K₂Se₃(100) (Cmc2₁) covered by Ir(110) (Fm-3m), coincidence cell 2 by r2SCAN+rVV10 with HSE06 band edges (remark: this method failed a lab check: a barrier's change between two metals on one substrate) => n-type barrier height 0.955 eV, p-type barrier height 0.528 eV
Au(110) (Fm-3m)/BaTiO₃(11-20) (R3m) interface by r2SCAN+rVV10 (remark: this method failed a lab check: work of separation) => work of separation 0.876 J/m2
SiO₂(10-10) (P3₂21) covered by IrSi(010) (Pnma), coincidence cell 2 by r2SCAN+rVV10 with HSE06 band edges (remark: this method failed a lab check: a barrier's change between two metals on one substrate) => n-type barrier height 3.70 eV, p-type barrier height 4.16 eV
HfTaAlC (P-6m2) by r2SCAN+rVV10 => cell volume per atom 15 Å^3/atom
TaMoN(001) (P4/nmm)/W(110) (Im-3m) interface, coincidence cell 2 by r2SCAN+rVV10 => work of separation 2.95 J/m2, shortest nearest-neighbor distance across the interface 2.15 angstrom, work function of TaMoN minus that of W -2.27 eV
Fe₈Co₂Ga (C2/m), (4 0 -1) face by r2SCAN => E_surf 2.5 J/m2
Ag₂ZnSnS₄(001) (I-42m)/SiGe(110) (F-43m) interface by r2SCAN+rVV10 => work of separation 0.575 J/m2, shortest nearest-neighbor distance across the interface 2.49 angstrom, interfacial dipole 0.168 eV
Hf₂Ge(101) (I4/mcm)/4H SiC(11-20) interface by r2SCAN+rVV10 => shortest nearest-neighbor distance across the interface 2.10 angstrom, interfacial dipole -1.38 eV
Fm-3m Au(110) on Ama2 Sr2SnS4(010) by r2SCAN+rVV10 (remark: this method failed a lab check: work of separation) => work of separation 0.874 J/m2
I41/amd Sn(100) on Cmcm ScGe(010) by r2SCAN+rVV10 => work of separation 1.64 J/m2, shortest nearest-neighbor distance across the interface 2.97 angstrom, work function of Sn minus that of ScGe 1.23 eV
Fm-3m Au(111) on R-3m Bi2Te2Se(0001) by r2SCAN+rVV10 => shortest nearest-neighbor distance across the interface 2.79 angstrom, interfacial dipole 0.815 eV
InNbO₄(010) (P2/c)/CuInSe₂(101) (I-42d) interface, coincidence cell 2 by r2SCAN+rVV10 => work of separation 0.624 J/m2, shortest nearest-neighbor distance across the interface 1.97 angstrom, interfacial dipole 0.0663 eV